Computed values

| formula | symmetry | case | method | result |
|---|---|---|---|---|
| AlBi2Ga2Sb5 | R3m | on the lattice of In2Ga2AlSb5 | DFT (r2SCAN) | mean distance to the nearest neighbour 2.786 Å; mean distance from the Bi site to its 4 nearest neighbours 3.046 Å |
| GaIrLaN | P4/nmm | on the lattice of LaPtGaN | DFT (r2SCAN) | mean distance to the nearest neighbour 2.185 Å; mean distance from the Ir site to its 8 nearest neighbours 2.636 Å |
| ReO3-type calcium zirconium hexafluoride | - | +2.4% biaxial strain in the (001) plane, other dimensions held | DFT (r2SCAN) | mean distance to the nearest neighbour 2.054 Å; shortest distance from Ca to its first shell of neighbours 2.248 Å; longest distance from Ca to its first shell of neighbours 2.336 Å |
| TiPdSn | F-43m | on the lattice of HfPdSn | DFT (r2SCAN) | mean distance to the nearest neighbour 2.736 Å; mean distance from the Ti site to its 4 nearest neighbours 2.736 Å |
| ordered GaTe0.5S0.5 | P-3m1 | +2.25% shear strain between [1-100] and [0001] | r²SCAN+D3(BJ) | mean distance to the nearest neighbour 2.461 Å; shortest distance from S to its first shell of neighbours 2.408 Å; longest distance from S to its first shell of neighbours 2.408 Å |
| PbS4Si | I-4 | on the lattice of GeSiS4 | DFT (r2SCAN) | mean distance to the nearest neighbour 2.174 Å; mean distance from the Pb site to its 4 nearest neighbours 2.509 Å |
| GaPtSc | P63/mmc | on the lattice of TiPtGa | DFT (r2SCAN) | mean distance to the nearest neighbour 2.601 Å; mean distance from the Sc site to its 14 nearest neighbours 2.859 Å |
| CdAlSiN3 | P21 | +3% biaxial strain in the (100) plane, other dimensions held | hybrid DFT (HSE06) | mean distance to the nearest neighbour 1.874 Å; shortest distance from Al to its first shell of neighbours 1.901 Å; longest distance from Al to its first shell of neighbours 1.963 Å |
| ordered In0.5Ga1.5O3 | R-3 | on the lattice of InAl3O6 | DFT (r2SCAN) | mean distance to the nearest neighbour 1.885 Å; mean distance from the Ga site to its 6 nearest neighbours 1.978 Å |
| MoPd2 | Immm | on the lattice of TiPd2 | DFT (r2SCAN) | mean distance to the nearest neighbour 2.705 Å; mean distance from the Mo site to its 12 nearest neighbours 2.800 Å |
| CrMoPd8 | P4/m | on the lattice of CrMoNi8 | DFT (r2SCAN) | mean distance to the nearest neighbour 2.463 Å; mean distance from the Pd site to its 12 nearest neighbours 2.492 Å |
| CdIn2O6Sn | R3 | +3% uniaxial strain along [1-100], other dimensions held | DFT (r2SCAN) | mean distance to the nearest neighbour 2.118 Å; shortest distance from Cd to its first shell of neighbours 2.222 Å; longest distance from Cd to its first shell of neighbours 2.557 Å |
| scheelite calcium wolframate | - | +1.12% shear strain between [110] and [001] | hybrid DFT (HSE06) | mean distance to the nearest neighbour 1.890 Å; shortest distance from W to its first shell of neighbours 1.779 Å; longest distance from W to its first shell of neighbours 1.781 Å |
| CoFe2Ni3 | P2/m | on the lattice of Fe2CoPt3 | DFT (r2SCAN) | mean distance to the nearest neighbour 2.670 Å; mean distance from the Ni site to its 12 nearest neighbours 2.690 Å |
| TiZr3 | P4/mmm | on the lattice of TiTa3 | DFT-PBEsol | mean distance to the nearest neighbour 2.823 Å; mean distance from the Zr site to its 8 nearest neighbours 2.823 Å |
| KLiTe | P-6m2 | on the lattice of KLiSe | DFT-PBEsol | mean distance to the nearest neighbour 2.807 Å; mean distance from the Te site to its 3 nearest neighbours 2.495 Å |
| AgCLa2 | R-3m | on the lattice of Y2AgC | DFT (r2SCAN) | mean distance to the nearest neighbour 2.674 Å; mean distance from the La site to its 3 nearest neighbours 2.550 Å |
| Ti2S2SeTe | P3m1 | on the lattice of Hf2S2SeTe | r²SCAN+D3(BJ) | mean distance to the nearest neighbour 2.568 Å; mean distance from the Ti site to its 6 nearest neighbours 2.591 Å |
| GaAlB2P4 | Pm | -2.4% biaxial strain in the (100) plane, other dimensions held | hybrid DFT (HSE06) | mean distance to the nearest neighbour 2.042 Å; shortest distance from P to its first shell of neighbours 1.933 Å; longest distance from P to its first shell of neighbours 2.306 Å |
| AsPdSr | P63/mmc | on the lattice of SrPdP | DFT (r2SCAN) | mean distance to the nearest neighbour 2.680 Å; mean distance from the As site to its 3 nearest neighbours 2.385 Å |
| CsLiCdSe2 | I-4m2 | on the lattice of CsLiCdS2 | DFT (r2SCAN) | mean distance to the nearest neighbour 2.829 Å; mean distance from the Se site to its 4 nearest neighbours 2.626 Å |
| ordered Hf0.5Zr1.5P | I4mm | on the lattice of HfTi3P2 | DFT (r2SCAN) | mean distance to the nearest neighbour 2.547 Å; mean distance from the Zr site to its first shell of neighbours 2.614 Å |
| CaScZn4 | F-43m | on the lattice of CaYZn4 | DFT (r2SCAN) | mean distance to the nearest neighbour 2.866 Å; mean distance from the Sc site to its 16 nearest neighbours 3.229 Å |
| CaCdN4Si2 | I-4 | on the lattice of CaZnSi2N4 | DFT (r2SCAN) | mean distance to the nearest neighbour 1.855 Å; mean distance from the Cd site to its 4 nearest neighbours 2.252 Å |
| Al2AsB2Bi3 | C2 | on the lattice of Ga2B2AsBi3 | DFT (r2SCAN) | mean distance to the nearest neighbour 2.316 Å; mean distance from the Al site to its 4 nearest neighbours 2.664 Å |
| InRb2Sr | P4/mmm | on the lattice of Ba2SrIn | DFT (r2SCAN) | mean distance to the nearest neighbour 3.875 Å; mean distance from the Rb site to its 13 nearest neighbours 4.182 Å |
| MoNbP3Zr | R3 | on the lattice of TaNbMoP3 | DFT (r2SCAN) | mean distance to the nearest neighbour 2.487 Å; mean distance from the Zr site to its 6 nearest neighbours 2.533 Å |
| N5Nb2TaTi2 | P3m1 | on the lattice of TaNb2V2N5 | DFT-PBEsol | mean distance to the nearest neighbour 2.143 Å; mean distance from the Ti site to its 6 nearest neighbours 2.129 Å |
| AlCuNbNi | F-43m | on the lattice of ZrNiCuAl | DFT (r2SCAN) | mean distance to the nearest neighbour 2.658 Å; mean distance from the Nb site to its 8 nearest neighbours 2.658 Å |
| FeSb2 | I4/mcm | on the lattice of FeBi2 | DFT-PBEsol | mean distance to the nearest neighbour 2.892 Å; mean distance from the Sb site to its 15 nearest neighbours 3.362 Å |
| Au6AgPd | Cmmm | on the lattice of Au6LiAg | DFT (r2SCAN) | mean distance to the nearest neighbour 2.859 Å; mean distance from the Pd site to its 12 nearest neighbours 2.883 Å |
| BaBi2CaI2O4 | Amm2 | +3% biaxial strain in the (001) plane, other dimensions held | DFT (r2SCAN) | mean distance to the nearest neighbour 2.581 Å; shortest distance from Bi to its first shell of neighbours 2.228 Å; longest distance from Bi to its first shell of neighbours 2.268 Å |